DFT results

Within DFT-PBEsol, CsVBr3 [No. 194] (+1.5% (10-10) biaxial strain) (remark: not the ground state) is found to have a lowest zone-center optical phonon frequency (negative if imaginary) of 24.57 cm⁻¹.
Within MACE-MPA-0 (machine-learned potential), Ni2GaBi [Pmn21] is found to have a lowest zone-center optical phonon frequency (negative if imaginary) of 64.28 cm⁻¹.